Simulation summary

decomposition of SiH3N(C(CH3)(NCH(CH3)2))(CH(CH3)2)* to iPr-amd* and SiH3* on the Ni/Si termination of NiSi(010) (b < a < c axis convention), iPr-amd: N,N'-diisopropylacetamidinate by harmonic transition-state theory on optB88-vdW//rev-vdW-DF2 (remark: the same calculation in rev-vdW-DF2 missed its lab check on barriers; a pose with a barely broken bond is lower; the surface itself rearranges; the barrier may be too low, as DFT didn't follow the whole path) -> log10(k_rev/s⁻¹) at 300 °C, per site at unit coverages -1.2
the reaction SiH2I2* → SiH2I* + I* on Co/Si-terminated CoSi(100) precovered with 0.6 iPr-dad per nm², 1.56 nm² cell, iPr-dad: 1,4-diisopropyl-1,4-diazabutadiene by harmonic transition-state theory on r²SCAN+rVV10//rev-vdW-DF2 (remark: the same calculation in rev-vdW-DF2 missed its lab check on clean surfaces' barriers; the energy of spin polarization is rev-vdW-DF2's; the slab's lower magnetic state isn't used) -> log10(k_rev/s⁻¹) at 300 °C, per site at unit coverages 4.7